the gas-phase reaction Ga(NMe2)3 + NH3 → Ga(NH2)(NMe2)2 + HNMe2 was studied in CCSD(T)//PBE0-D3(BJ) (remark: not checked against measurements), where its enthalpy change of the reaction at 298 K equals 0.9 kJ mol⁻¹.
Within PBEsol, La2Ir7 [R-3m] (r2SCAN-optimized geometry) is found to have a product of bulk resistivity and electron mean free path for current along a, with constant mean free path of 14.4 ×10⁻¹⁶ Ω m², a (ρ₀λ)_c, constant mean free path of 20.0 ×10⁻¹⁶ Ω m² and a constant-mean-free-path ρλ (harmonic mean over the three principal axes) of 15.9 ×10⁻¹⁶ Ω m².
Within r2SCAN, the (103) boundary between β-Sn grains tilted symmetrically about [010] (remark: not checked against measurements; r2SCAN puts another bulk phase lower; the cut leaves faces that lie above the crystal's plain ones; may depend on the cell's size) is found to have a W_sep of 0.72 J/m^2.
Within RPBE on rescaled rev-vdW-DF2 geometries, the (100) face of rhodium with one antimony atom incorporated substitutionally in its first atomic layer (remark: the same calculation in rev-vdW-DF2 missed its lab check on pure metals) is found to have an E_subst for Sb replacing Rh, with μ(Sb) = E(SbH3, gas) − (3/2)E(H2, gas) and μ(Rh) = E(solid Rh) per atom of -3.00 eV and a segregation energy relative to the equivalent site 3.7 Å below the surface (negative if this site is favored) of -1.68 eV.
Within transition-state theory on r2SCAN+rVV10, the reaction O-H* + Mo(PhEt)2 → O-Mo(PhEt)(PhEt·H)* (Mo(PhEt)2 = bis(ethylbenzene)molybdenum) at a full inhibitor layer of acetylacetone (enol) (bound by Hacac + OH* → C5H7O2* + H2O; 3.6 per nm²) on a-Al2O3 (7.2 OH/nm²) (cell footprint 1.11 nm², gas pressure set to 10 Pa) (remark: not checked against measurements; a higher saddle may lie on the way; crowded by its periodic images; one patch of a glass that a learned potential made; the slab has a lower form; with estimated vibrations) is found to have a log10 of the attempt frequency for reaction from the adsorbed state in s⁻¹ at 250 °C of 12.2 and a log10 of the rate constant from the adsorbed state in s⁻¹ at 250 °C of -32.1.
Within r2SCAN, an O atom (neighbours Ga at 1.85 Å (which has 4 O), Zn at 1.99 Å (4 O), In at 2.20 Å (5 O), In at 2.54 Å (4 O); 3.18 Å from the defect) at an O vacancy (charge +1; the missing O was bonded to 2 In and 2 Zn; nearest metals In at 1.9 Å, Zn at 2.2 Å, In at 2.3 Å, Zn at 2.6 Å and In at 3.4 Å) in amorphous mixed oxide of indium, gallium and zinc in the atomic proportions 4:2:3 (remark: not checked against measurements; a learned potential made the glass; this form is never the stable one in HSE06) is found to have a ¹⁷O isotropic hyperfine coupling constant of -89.0 MHz, a smallest-magnitude principal value of the ¹⁷O hyperfine tensor of -74.0 MHz, a principal ¹⁷O hyperfine coupling constant of intermediate magnitude of -75.0 MHz and a principal value of A(¹⁷O) with the largest magnitude of -118 MHz.
a 4-atom Pt cluster on monolayer WSe2 (lowest flat-lying form) was studied in r2SCAN+rVV10, where its shortest Pt-Pt distance in the cluster equals 2.55 Å, its d_min to surface Se equals 2.34 Å, its Bader charge transfer from the cluster to the support (positive when the cluster loses electrons) equals -0.33 e, its Σm_Hirshfeld over the cluster atoms (spin only) equals 1.6 Bohr magnetons and its adhesion energy relative to the free cluster frozen in its supported geometry (positive = bound) equals 2.99 eV.
Within r2SCAN, an ordered alloy with boron at a site fraction x = 1/8 on the aluminum sublattice of aluminum nitride [P6_3mc] (wurtzite-type, uncharged Al7BN8 cell in space group P3m1, under pure shear stress along [-12-10] on (10-10), remaining stresses relaxed) (remark: past the peak, where the crystal may have given way) is found to have a length of the most stretched B–N bond at 13% shear strain of 2.522 Å.
One Ne atom in non-crystalline Si3N4 was studied in transition-state theory on rev-vdW-DF2 on r2SCAN+rVV10 geometries (remark: not checked against measurements; a learned potential made the glass; uncertain by an order of magnitude or more; a real film may be far more permeable; in some cells the top is approximate, as no saddle converged), where its base-10 logarithm of the dilute-gas permeability P in mol/(m s Pa) at 25 °C, median across 5 cells equals -89.0, its base-10 logarithm of the dilute-gas permeability P in mol/(m s Pa) at 200 °C, median across 5 cells equals -61.4, its base-10 logarithm of the dilute-gas permeability P in mol/(m s Pa) at 400 °C, median across 5 cells equals -47.4 and its base-10 logarithm of the dilute-gas permeability P in mol/(m s Pa) at 900 °C, median across 5 cells equals -33.2.
Within transition-state theory on ωB97M-V//PBE0-D3(BJ), the gas-phase reaction TeBr2 + NH3 → TeBr(NH2) + HBr (remark: not checked against measurements; the barrier from the reactants' complex may be much higher) is found to have a log10 of the pseudo-first-order rate constant in s⁻¹ at 100 Pa of co-reactant and 200 °C of -9.9, a log10 of the pseudo-first-order rate constant in s⁻¹ at 100 Pa of co-reactant and 300 °C of -7.7 and a log10 of the pseudo-first-order rate constant in s⁻¹ at 100 Pa of co-reactant and 400 °C of -6.2.
tetragonal P42/nmc ZrO2 with Fe substituting 12.5% of the cation sites and charge-compensating vacancies on 3.12% of the O sites (zero pressure, one Zr28Fe4O62 SQS) was studied in r2SCAN+rVV10 (remark: not checked against measurements; the tetragonal cell is distorted, and is tetragonal only on average), where its VRH bulk modulus equals 204 GPa and its Hill average of the shear modulus, μ_H equals 80 GPa.
tetragonal (P42/nmc) Hf0.5Zr0.5O2 with Si on 6.25% of the cation sites (clamped to the polar phase's (001) plane at +1% biaxial strain, in its own lowest orientation, one quasi-random Hf15Zr15Si2O64 cell) was studied in r2SCAN+rVV10 (remark: the tetragonal cell is distorted, and is tetragonal only on average), where its effective coordination number of silicon equals 4.0, its average bond length of Si equals 1.670 Å, its effective coordination number of hafnium equals 6.1, its average bond length of Hf equals 2.112 Å, its effective coordination number of zirconium equals 6.4 and its average bond length of Zr equals 2.142 Å.
Cleavage through a sheet of Zr on Co sites in the (0001) plane of Co [P63/mmc] (4.78 Zr per nm² or 1 per 4 primitive cells of the plane, neutral cell, cut between atomic planes 1.98 Å apart) was studied in r2SCAN+rVV10 on rescaled PBEsol geometries (remark: the same calculation in PBEsol missed its lab check), where its E_seg per Zr atom (bulk → relaxed cleavage surface, negative values weaken cohesion) equals -1.22 eV and its change in relaxed work of separation ΔW_sep/W_sep,0 relative to the pure crystal equals -18.2 %.
The reaction Zr* + 4 F* + 4 Zn(C2H5)2(g) → Zr vacancy + Zr(C2H5)4(g) + 4 ZnF(C2H5)(g) at a top Zr atom (originally bonded to already come out onto the surface, 6.4 Å from its site, and has 6 F) on fluorinated m-ZrO2(-111), F areal density 18.0 × 10¹⁴ cm⁻² (on a reconstructed surface, cell area 1.33 nm²) was studied in RPBE//r2SCAN+rVV10 (remark: r2SCAN+rVV10 missed its lab check on which materials etch; the surface has many rebuilt forms, and lower ones may exist; the surface is metastable, as it has a lower form), where its overall ΔE per removed atom equals 6.12 eV.
Within PBEsol, magnesium-doped HfO2, antipolar orthorhombic phase (Pbca), 9.38% of cation sites doped, 4.69% of oxygen sites vacant as compensation (zero pressure, one Hf29Mg3O61 SQS) (remark: not checked against measurements) is found to have an energy above the polar orthorhombic phase (Pca2_1) of -14.2 meV per formula unit.
Within RPBE//rev-vdW-DF2, the elementary step AlH3* + ScI3* → AlH3I* + ScI2* on Al/Sc-terminated Al3Sc(111) (remark: the barrier may be too low, as DFT didn't follow the whole path) is found to have an activation energy relative to the separately adsorbed reactants of 1.28 eV.
Within rev-vdW-DF2, splitting of chemisorbed SiClOCH(CH3)2 into adsorbed SiOCH(CH3)2 and a chlorine adatom on Si-terminated C54-type TiSi2(111) (remark: not checked against measurements) is found to have an energy change of the surface reaction, each species adsorbed on its own of 0.28 eV.
Within rev-vdW-DF2, the reaction AlI* → Al* + I* on Al/Ni-terminated NiAl(110) precovered with 10.7 O per nm² (lateral cell area: 0.94 nm²) (remark: this method puts whole depositions too far uphill; the surface itself rearranges) is found to have an energy change of the surface reaction, each species adsorbed on its own of 0.84 eV.
Within r2SCAN, a Zn atom (bonded to 4 O; 2.67 Å from the defect) at interstitial H (charge -1; as a hydroxyl; nearest metals Zn at 2.6 Å, Zn at 2.7 Å, In at 2.7 Å, In at 2.9 Å and Zn at 3.4 Å) in amorphous InGaZnO4 (a-InGaZnO4) (remark: such values missed their lab check; a learned potential made the glass; it may ionize in a larger cell; metals trap two of the electrons, and in HSE06 such forms are almost never as stable as charge +1) is found to have a C_Q(⁶⁷Zn) of -18.2 MHz and an EFG tensor asymmetry of 0.84.
Within rev-vdW-DF2, the surface reaction SiH4* → SiH3* + H* on the Si-terminated MnP-type RhSi(011) surface (axes b < a < c) is found to have a Si–H distance in the transition state, breaking bond of 1.60 Å, an absolute value of the transition-state imaginary frequency, frozen slab of 74 cm⁻¹, a q_Bader(ads) at the TS of 0.02 e and a change in forward activation energy on including zero-point energy of -0.01 eV.
Within rev-vdW-DF2 on r2SCAN+rVV10 geometries, an isolated In atom on unsupported graphene with a 21.8° tilt GB made up of five- and seven-membered rings (remark: the same calculation in r2SCAN+rVV10 missed its lab check) is found to have a −ΔE_ads at the most stable site, relative to the free atom of 1.49 eV, a ΔE_TS for atom permeation, referenced to the gas-phase atom of 7.44 eV, an energy relative to an adatom on the pristine sheet at its deepest site of -0.55 eV and an energy of the penetration transition state referenced to the adatom on the pristine sheet of 8.38 eV.
the gas-phase reaction GeMe(OMe)3 → GeMe(OMe)2 + OMe was studied in a collision-limit estimate on ωB97M(2)//PBE0-D3(BJ) (remark: not checked against measurements), where its upper bound on log10(k∞/s⁻¹) at 200 °C equals -24.0, its upper bound on log10(k∞/s⁻¹) at 300 °C equals -16.4 and its upper bound on log10(k∞/s⁻¹) at 400 °C equals -11.1.
Within PBEsol, Ce-doped m-HfO2 (P21/c), 9.38 cat% Ce (zero pressure, one Hf29Ce3O64 SQS) is found to have a minimum pseudocubic lattice parameter of 5.146 Å, an intermediate pseudocubic lattice constant of 5.204 Å and a length of the longest pseudocubic cell edge of 5.314 Å.
The Ni_i defect in β-silicon carbide (charge q = 0, n_def = 1×10²⁰ cm⁻³) was studied in PBEsol (partly with r2SCAN force constants) + T-matrix and Boltzmann transport (remark: the same calculation in r2SCAN missed its lab check; may not be converged in the phonon mesh), where its lattice thermal conductivity at 300 K with defect scattering from force-constant changes only (defect mass neglected) equals 336 W/m-K.
Within ωB97X-D3(BJ), gaseous AsH2I (name: iodoarsine) is found to have a central atom–ligand distance d(As–H) of 1.517 Å, a R_As–I of 2.524 Å, a H-As-H bond angle of 92 ° and a hydrogen–arsenic–iodine angle of 95 °.
gas-phase negative ion formation via e⁻ + (SiF3)2O → SiF3OSiF2 + F⁻ (parent molecule: hexafluorodisiloxane) was studied in CCSD(T)//ωB97X-D3(BJ) (remark: not checked against measurements), where its thermodynamic threshold energy at 0 K equals 3.75 eV.
isolated Ag atom on substrate-free 1T-ZrS2 single layer with a cross-layer S vacancy pair on nearest-neighbour top and bottom sites (adsorption configuration, supercell of 46 atoms excluding the adatom) was studied in HSE06+rVV10 on r2SCAN+rVV10 geometries, where its highest occupied eigenvalue aligned to the electrostatic vacuum potential on the atom's side equals -5.13 eV and its lowest unoccupied level relative to vacuum on the atom side equals -4.84 eV.
Ni2Ga3 [P-3m1] (no grain boundaries, completely diffuse surface scattering, orientation average) was studied in RPBE + a Boltzmann size-effect model (remark: not checked against measurements; its bulk resistivity comes from a calculation that missed its lab check), where its 295 K resistivity of a 5 nm-thick film equals 23.0 μΩ-cm, its 295 K resistivity of a 10 nm-thick film equals 16.5 μΩ-cm, its 295 K resistivity of a 20 nm-thick film equals 12.9 μΩ-cm and its 295 K resistivity of a 50 nm-thick film equals 10.6 μΩ-cm.
adsorbed Ti atom (Ti_ad) on free-standing monolayer 1T-PtS2 was studied in HSE06 (remark: the same atoms are lower as another defect; such values missed their lab check), where its (0/+2) transition level above the valence band equals 0.50 eV, its (0/+2) transition level below the conduction band equals 2.19 eV and its (+2/0) charge transition level relative to the vacuum level equals -6.52 eV.
The N_i defect in alpha-quartz silica [P3_221] (net spin moment: 1 μB for charge 0, 0 μB for charge -1) was studied in HSE06 (remark: such barriers missed their lab check, and real ones can be far lower), where its classical thermal barrier for electron capture from the 1D configuration-coordinate model, starting charge state 0 equals 0.23 eV, its Marcus barrier for electron capture in charge state 0 equals 0.05 eV, its classical h⁺ capture barrier (CCD curve crossing, q_initial = -1) equals 1.99 eV and its ΔE_b for h⁺ capture (Marcus), initial charge state -1 equals 0.73 eV.
The reaction O(g) → O(surface) on O adsorbed on clean diamond C(100)-2×1 with unbuckled dimers, 1.0 atoms/nm² (A = 1.01 nm² per surface cell) was studied in r2SCAN+rVV10 (remark: this method missed its lab check on metals; r2SCAN+rVV10's magnetism here may be an artefact), where its mean ΔE_rxn from zero up to this coverage equals -5.10 eV.
Within scalar-relativistic ωB97M-V, an isolated pair of neutral Rh and Hg atoms (lowest electronic state found, classical scattering by the repulsive part of the potential, by centre-of-mass energy) (remark: not checked against measurements) is found to have a momentum-transfer cross section at 100 eV of 5.55 Å², a momentum-transfer cross section at 300 eV of 3.60 Å², a momentum-transfer cross section at 1000 eV of 2.09 Å² and a momentum-transfer cross section at 3000 eV of 1.18 Å².